First-principles data

* CaMgAuIn (space group C2/m): PBEsol+D3(BJ) (remark: doubtful: it includes the strain energy of another functional's geometry) formation energy -0.54 eV atom⁻¹
* Ni₃Bi₂Te₂ (space group C2/m): DFT (r2SCAN) formation energy -0.11 eV atom⁻¹
* YFe₄Si₂ (space group P4₂/mnm): DFT (PBEsol) formation energy -0.54 eV atom⁻¹
* Pd₂Ge₂SeS (space group P2₁): DFT (LDA) (remark: doubtful: it includes the strain energy of another functional's geometry) formation energy -0.53 eV atom⁻¹
* InBiS₂ (space group P2₁/m): hybrid DFT (HSE06) (remark: doubtful: it includes the strain energy of another functional's geometry) formation energy -0.46 eV atom⁻¹
* Zr4Ni3PdBi4 (space group Fmm2): rev-vdW-DF2 formation energy -0.42 eV atom⁻¹
* Mg₃La₄Sc (space group P4/mmm): r2SCAN+D3(BJ)-ATM formation energy -0.07 eV atom⁻¹
* Y₂Nb₂C₃ (space group C2/m): r2SCAN+D3(BJ) formation energy -0.63 eV atom⁻¹